Q: What does r2SCAN+U give for triclinic Rb₇Na₄Ce₄CuF₂₄ [P1]?
A: The mass per unit volume is 4.01 g/cm^3 and the energy above the lowest-energy combination of other phases is 75 meV atom⁻¹.

Q: What does r2SCAN+rVV10 give for monoclinic Ag₈ZnIn₂₄P₁₆Te₁₆ [Cm] (NM calculation)?
A: The mass per unit volume is 5.49 g/cm^3 and the cohesive energy (E_coh) is 3.17 eV per atom.

Task: estimate the r2SCAN meta-GGA result for cubic YNi₂ [Fd-3m].
Answer: mass per unit volume 7.59 g/cm^3, energy above the lowest-energy combination of other phases 5 meV atom⁻¹, cohesive energy (E_coh) 4.84 eV per atom and N(EF) 0.39 per eV per atom

Task: estimate the r2SCAN meta-GGA result for SrRhAl4Si2 [P4/mmm].
Answer: mass per unit volume 4.01 g/cm^3, energy above the lowest-energy combination of other phases -23 meV atom⁻¹, cohesive energy (E_coh) 4.45 eV per atom and N(EF) 0.20 per eV per atom